Computed values

1. amorphous InGaZnO4, Ga atom (bonded to 4 O; 2.69 Å from the defect) at interstitial H (charge -1; as a hydroxyl; nearest metals Zn at 2.6 Å, Ga at 2.7 Å, In at 2.7 Å, Zn at 2.8 Å and Ga at 2.8 Å): DFT-r2SCAN (remark: not checked against measurements; a learned potential made the glass; metals trap two of the electrons, and in HSE06 such forms are almost never as stable as charge +1; without the cell's charged background, about 0.2 eV higher per unit of positive charge; with the core hole its sign may differ) initial-state Ga 1s core-level shift (CLS) from the mean Ga binding energy in the defect-free film 0.12 eV, defect-induced initial-state shift in the Ga 1s binding energy of the same atom -0.06 eV